monoclinic zirconia, carbon–yttrium defect pair (C_{O}–Y_{Zr}), charge +2, spin 1/2, on the O site with 3 Zr at a mean 2.09 Å, about C1 symmetry, nucleus: Zr with 6 O at 2.04 to 2.32 Å and 1 C at 2.54 Å, 2.54 Å from the atom with the most spin / HSE06 (remark: the isotropic part is numerically unsure by about 3 MHz; the isotropic part lacks core polarization) / smallest-magnitude principal value of the ⁹¹Zr hyperfine tensor: -34.7 MHz / ⁹¹Zr principal hyperfine coupling constant of intermediate magnitude: -35.1 MHz / ⁹¹Zr principal hyperfine coupling constant of largest magnitude: -56.8 MHz